{"formula": "the gas-phase oxidative addition NiCl2 + SiH2Cl2 → Ni(SiH2Cl)Cl3", "xc": "ωB97X-D3(BJ)", "remark": "a species has a lower, rearranged form; an atom bridges the metal and another atom in the product; a species is a high-lying quintet, not what would really form", "Hirshfeld charge on the Ni in the product [e]": 0.31}
{"formula": "oxidative addition NiCl2(g) + CH3OH(g) → NiH(CH3O)Cl2(g)", "xc": "ωB97X-D3(BJ)", "remark": "a species has a lower, rearranged form; a species is a high-lying triplet, not what would really form", "Hirshfeld charge on the Ni in the product [e]": 0.23}